Calculated properties

HSE06 ΔSCF on r2SCAN+rVV10 geometries gives a C atom (bonded to H, 2 C and Ru; one of 5 alike) of intact adsorbed RuCpEt(CO)2 on a-Al2O3 (7.2 OH/nm²) (surface coverage 0.90 nm⁻²) (remark: not checked against measurements; one small patch, and a learned potential made the glass; the surface is metastable, as it has a lower form) a core-level C 1s binding-energy shift (relative to C bonded to H, 2 C and Ru in gaseous RuCpEt(CO)2) of -0.45 eV.
PBEsol ΔSCF on r2SCAN+rVV10 geometries predicts that a C atom (in a molecule with no bond to the surface; bonded to H, O and C) of intact adsorbed butanal on α-cristobalite SiO2(101) with 2.4 OSiMe3 and 2.4 OH per nm² (coverage 0.61 per nm²) (remark: not checked against measurements; one of several forms of this termination; at best metastable, as a reacted form is lower; less sure, as electrons probably drifted into a level that the hole pulls down) has a core-level C 1s binding-energy shift (relative to C bonded to H, O and C in gaseous butanal) of -0.94 eV.
HSE06 ΔSCF on r2SCAN+rVV10 geometries gives a C atom (in C5HF6O2; bonded to 3 F and C; one of 2 alike) of reacted hexafluoroacetylacetone (enol) (split into C5HF6O2 (on Hf) and H (on O)) on hydroxylated (001) face of monoclinic-phase HfO2 bearing 7.6 bridging OH groups per square nanometer (surface coverage 0.95 nm⁻²) (remark: not checked against measurements; other products may be lower) a core-level shift of C 1s with respect to the C bonded to 3 F and C in gaseous hexafluoroacetylacetone, averaged over 2 such atoms of -1.58 eV.
HSE06 ΔSCF on r2SCAN+rVV10 geometries predicts that a C atom (in a molecule with no bond to the surface; bonded to 2 H and 2 C; one of 2 alike) of intact adsorbed BuOH on β-Si3N4(0001) (6.0 NH2/nm², 6.0 NH/nm²) (surface coverage 0.67 nm⁻²) (remark: not checked against measurements) has a core-level C 1s binding-energy shift (relative to C bonded to 2 H and 2 C in gaseous BuOH, a mean over 2 such atoms) of -1.22 eV.